Calculated properties

LiF(100), ligand transfer F* + SiCl3(CH3) → Cl* + SiFCl2(CH3), which hands Cl to a top Li atom (originally bonded to 5 F), 1.18 nm² slab cell by r2SCAN+rVV10 (remark: the product has a lower form) => r(Cl–Li) for the newly formed bond, product 2.28 Å